Calculated properties

| crystal | symmetry | case | functional | remark | result | experiment |
|---|---|---|---|---|---|---|
| Mn2Co4AlGe | P4/mmm | +1.5% uniaxial strain along [001] | r2SCAN | - | cell parameter a 3.991 Å; c-axis lattice parameter 5.760 Å; ρ 8.057 g cm⁻³; mean distance to the closest neighbouring atom 2.457 Å; minimum first-shell distance around Ge 2.453 Å; longest Ge–X distance (X = first-shell neighbor) 2.453 Å | - |
| Cd₂HgS₂Te | I-4m2 | - | PET-OMat-S (machine-learned potential) | - | average volume per atom 29.6 Å3/atom | - |
| CrHg₅Ni₂O₈ | P4/mmm | - | r2SCAN | - | mean density of states in a window of roughly ±0.4 eV centred on E_F 0.150 states/eV per atom; spin polarisation near the Fermi level -12.25 %; largest atomic spin magnetic moment 2.545 μ_B | - |
| LuScSe₄Tl₂ | P2/m | - | TASK | doubtful | CBM effective mass 1.07 m_e | - |
| BeCd₄MgSe₄Te₂ | Pmm2 | at 3 GPa | r2SCAN | - | theoretical energy band gap 1.40 eV | - |
| LaCoIrAsP | C222 | - | PBEsol | - | lowest zone-center optical phonon frequency (negative if imaginary) 32.77 cm⁻¹ | - |
| AgGdOSe | P4/nmm | in the unit cell of LaAgOSe | PBEsol | - | net spin moment 1.75 μB/atom | - |
| CoLiMgPb | F-43m | - | PBEsol | - | lowest zone-center optical phonon frequency (negative if imaginary) 136.0 cm⁻¹ | - |
| Rb2MgHgF6 | Fm-3m | - | rMS-RPBEl | - | formation energy from the elements -2.44 eV atom⁻¹ | - |
| TiAu4 | I4/m | +2% biaxial strain in the (001) plane, other dimensions held | PBEsol | doubtful: the average over energy may be far from the value at the Fermi level itself, and can even change the other way | mean density of states in a window of roughly ±0.2 eV centred on E_F 0.665 states/eV per atom | - |
| NbNiPt₂ | I4/mmm | - | r2SCAN | - | average volume per atom 14.5 Å3/atom | - |
| Ir2VAl | Fm-3m | - | PBEsol | - | average volume per atom 13.7 Å3/atom | - |
| Ag₂CdGeS₃Te | Pc | - | PET-OMAD-S (machine-learned potential) | - | Voigt–Reuss–Hill shear modulus 14.38 GPa; Young's modulus (Voigt–Reuss–Hill average) 37.90 GPa; highest Gamma-point phonon wavenumber of the calculated cell 366.3 cm⁻¹; energy relative to the Cm ordering 2.689 meV atom⁻¹; isotropic Poisson ratio (VRH) 0.318; polycrystalline longitudinal sound velocity 3.159 km/s | - |
| Ru7Ga3 | C2/m | - | r2SCAN | doubtful: it includes the strain energy of another functional's geometry | formation energy from the elements -0.02 eV atom⁻¹ | - |
| IrRu | P-3m1 | -3% biaxial (0001) strain at constant perpendicular cell length | vdW-DF | doubtful: the average over energy may be far from the value at the Fermi level itself, and can even change the other way | mean density of states in a window of roughly ±0.2 eV centred on E_F 0.928 states/eV per atom | - |
| B-Ta2O5 | C2/c | -4.5% uniaxial strain along [100] | evGW@r2SCAN | - | theoretical energy band gap 5.61 eV | unstrained Ta2O5 (phase not stated): band gap = 4.2 eV (300 K) |